Calculated properties

Task: estimate the r2SCAN+rVV10 result for a neutral Si atom on As's site in clean GaAs(110) (1.35 nm² cell).
Answer: average silicon–host bond length in the first atomic layer of the surface 2.38 Å, mean Si–host bond distance with Si in the 2nd atomic layer 2.38 Å, bond length averaged over all bonds from a third-atomic-layer Si atom to the host lattice 2.38 Å, fourth-layer mean Si–host bond length 2.37 Å and average Si–host bond length for Si in the sixth atomic layer 2.37 Å